Compound; Case; Method; Remark; Result
amorphous SiO₂ surface with an OH density of 4.1 nm⁻²; "reaction [C6H4N3]* + MoCl5 → Cl* + [C6H4N3]MoCl4 at a full inhibitor layer of benzotriazole (bound by benzotriazole + OH* → C6H4N3* + H2O; 2.1 per nm²), 1.45 nm² supercell"; r²SCAN+rVV10; "not checked against measurements; from a constrained structure, not a true saddle; one patch of a glass that a learned potential made; the slab has a lower form"; "ETS − E(separated reactants) 1.05 eV; energy barrier with respect to the adsorbed state 2.01 eV"
amorphous Al₂O₃ surface with an OH density of 7.2 nm⁻²; "reaction [C4H4N]* + MoO2Cl2 → Cl* + [C4H4N]MoO2Cl at a full inhibitor layer of pyrrole (bound by pyrrole + OH* → C4H4N* + H2O; 2.7 per nm²), 1.11 nm² supercell"; rev-vdW-DF2//r²SCAN+rVV10; "not checked against measurements; one patch of a glass that a learned potential made; the slab has a lower form"; "ETS − E(separated reactants) 0.31 eV; energy barrier with respect to the adsorbed state 1.27 eV; reaction energy from the separated reactants to the separated products 0.23 eV"
clean copper (111) surface; "reaction [C2H3O2]* + AlMe2(OiPr) → Me* + [C2H3O2]AlMe(OiPr)* (AlMe2(OiPr) = isopropoxodimethylaluminium) at a full inhibitor layer of acetic acid (bound by AcOH → C2H3O2* + ½ H2; 6.7 per nm²), 1.48 nm² supercell"; r²SCAN+rVV10; "not checked against measurements; from a constrained structure, not a true saddle"; "ETS − E(separated reactants) -0.16 eV; energy barrier with respect to the adsorbed state 0.63 eV"
amorphous WO3 with 4.1 OH per nm² (a model of tungsten's native oxide); "reaction [C4H12NSi]H* + MoCl5 → [C4H12NSi]MoCl4* + HCl at a full inhibitor layer of bis(dimethylamino)dimethylsilane (bound by SiMe2(NMe2)2 + 2 H* → SiC4H13N* + C2H7N; 2.0 per nm²), 1.46 nm² cell"; HSE06-D3(BJ)//r²SCAN+rVV10; "not checked against measurements; one patch of a glass that a learned potential made; other bonds change too; the reference layer relaxed to a lower form"; "ETS − E(separated reactants) -0.42 eV; energy barrier with respect to the adsorbed state 0.40 eV"
amorphous HfO₂ surface with an OH density of 6.7 nm⁻²; "reaction O-[C3H9Si]* + HfCp2Me2 → O-Hf(C5H5)2Me* + [C3H9Si]Me (HfCp2Me2 = bis(cyclopentadienyl)dimethylhafnium) at a full inhibitor layer of (dimethylamino)trimethylsilane (bound by SiMe3(NMe2) + H* → SiC3H9* + C2H7N; 2.5 per nm²), less one molecule per cell,, 1.19 nm² supercell"; ωB97M-V//r²SCAN+rVV10; "not checked against measurements; a higher saddle may lie on the way; an unconfirmed saddle; one patch of a glass that a learned potential made"; "ETS − E(separated reactants) 2.08 eV; energy barrier with respect to the adsorbed state 3.33 eV"
amorphous MoO₃ with 4.1 × 10¹⁴ OH/cm² (model of Mo native oxide); reaction O-H* + Ru(EtCp)2 → O-Ru(EtCp)* + EtCpH (Ru(EtCp)2 = bis(ethylcyclopentadienyl)ruthenium), 1.46 nm² supercell; r²SCAN+rVV10; "this method missed its lab check on barriers; one patch of a glass that a learned potential made"; ETS − E(separated reactants) -0.13 eV
low-k organosilicate glass (SiCOH) with a 1:1 CH3:Si ratio (Si₂₂C₂₂O₃₃H₆₆ supercell); reaction Si-O + NH3 → Si-NH2 + H-O of one molecule with one Si-O bond, 3 typical bonds, averaged; r²SCAN on r²SCAN+rVV10 geometries; "barely checked against measurements; the glass is a bond-switching model; probably about 0.2 eV too low, to judge by coupled cluster on molecules"; "ETS (vs. free gas + empty glass) 1.74 eV; Ea (from the molecule's lowest state next to the bond) 1.68 eV"
bare Ru(0001); reaction Ru(acac)2(CO)2 → Ru(acac)2(CO)* + CO* (Ru(acac)2(CO)2 = bis(acetylacetonato)dicarbonylruthenium), 1.57 nm² cell; r²SCAN+rVV10; this method missed its lab check on barriers; ETS − E(separated reactants) -3.82 eV
fluorosilicate glass (SiOF) with 7% F (modelled as Si36F8O68); reaction Si-O + H2 → Si-H + H-O of one molecule with one Si-O bond, lowest found in a search over such bonds; PBE0-D3(BJ) on r²SCAN+rVV10 geometries; "barely checked against measurements; the glass is a bond-switching model; probably about 0.2 eV too low, to judge by coupled cluster on molecules"; ETS (vs. free gas + empty glass) 2.18 eV
amorphous Ta₂O₅ surface with an OH density of 4.7 nm⁻²; "reaction [C2H3O2]* + MoO2Cl2 → Cl* + [C2H3O2]MoO2Cl* at a full inhibitor layer of acetic acid (bound by AcOH + OH* → C2H3O2* + H2O; 3.9 per nm²), less one molecule per cell,, 1.27 nm² supercell"; HSE06-D3(BJ)//r²SCAN+rVV10; "not checked against measurements; one patch of a glass that a learned potential made; the slab has a lower form"; "ETS − E(separated reactants) -1.11 eV; energy barrier with respect to the adsorbed state 0.81 eV"
clean molybdenum (110) surface; "reaction Mo(CO)6 → Mo(CO)5* + CO* at a full inhibitor layer of benzotriazole (bound by benzotriazole → C6H5N3*; 2.0 per nm²), 1.54 nm² supercell"; r²SCAN+rVV10; "not checked against measurements; a higher saddle may lie on the way; from a constrained structure, not a true saddle; the inhibitors move aside, over an unknown barrier"; "ETS − E(separated reactants) -1.31 eV; change in transition-state energy due to the inhibitor (inhibited − uninhibited, most favorable site on each) 4.00 eV"
clean TiN(100) surface; "reaction RuO4 → RuO3* + O* at a full inhibitor layer of benzenethiol (bound by PhSH → C6H5S* + ½ H2; 2.8 per nm²), less one molecule per cell,, 1.78 nm² supercell"; rev-vdW-DF2//r²SCAN+rVV10; "not checked against measurements; from a constrained structure, not a true saddle; the inhibitors move aside, over an unknown barrier"; "ETS − E(separated reactants) -6.21 eV; change in transition-state energy due to the inhibitor (inhibited − uninhibited, most favorable site on each) -0.59 eV"